Formula	Space group	System	Functional	Result
Al2SiSe	#122	conduction-band electrons	HSE06+SOC	Seebeck coefficient at 900 K (doping 1e+18 per cm³) -612 μV/K; Seebeck coefficient at 900 K (doping 1e+19 per cm³) -415 μV/K; Seebeck coefficient at 900 K (doping 1e+20 per cm³) -228 μV/K; Seebeck coefficient at 900 K (doping 1e+21 per cm³) -87 μV/K
Hf2Pd intermetallic	#139	-	r²SCAN	plasma energy 4.8 eV; root mean square Fermi speed 0.55 ×10⁶ m/s; states of both spins at Fermi level 0.56 per eV per atom; electron phonon coupling lambda 0.36; transport electron phonon coupling 0.35; phonon energy below which half of the transport coupling lies 11 meV